{"formula": "adsorbed CH3NCH2 on Al-terminated Ni2Al3(10-11)", "xc": "RPBE//rev-vdW-DF2", "remark": "the same calculation in rev-vdW-DF2 missed its lab check", "adsorption energy E_ads (negative = bound) [eV]": -1.76, "formation energy relative to CH4(g), NH3(g) and H2(g) [eV]": 1.56}
{"formula": "C", "sg": "Fd-3m", "case": "Ge on C's site next to Mg on C's site, net spin 1 μB at charge +1 and 0 μB at charge 0", "xc": "r2SCAN meta-GGA", "remark": "it has rearranged away from the named sites; such values missed their lab check", "effective phonon energy at charge +1, +1/0 configuration coordinate [meV]": 87, "Franck–Condon energy EFC in final charge state 0, from the ground-state geometry of initial charge state +1 [eV]": 0.05, "Huang–Rhys factor for lattice relaxation after the charge-state change +1 → 0, evaluated in charge state 0": 0.53, "effective phonon energy at charge 0, +1/0 configuration coordinate [meV]": 97, "luminescence band width at 0 K for capture of an electron by the defect with charge +1 [eV]": 0.17}
{"formula": "gaseous SiH3(nBu)", "case": "name: butylsilane", "xc": "binary-encounter-Bethe (BEB) theory on G0W0 levels//ωB97X-D3(BJ)", "remark": "not checked against measurements", "electron energy at the ionization cross section maximum [eV]": 69}
{"formula": "indium phosphide (InP)", "case": "antisite indium on the phosphorus sublattice (InP), charge 0, spin 1, about C3v symmetry, nucleus: In with 3 P at 2.56 to 2.57 Å and 1 In at 2.65 Å, 2.65 Å from the atom with the most spin", "xc": "DD-PBE0 on HSE06 geometries", "Voronoi spin population of the atom [electrons]": 0.006}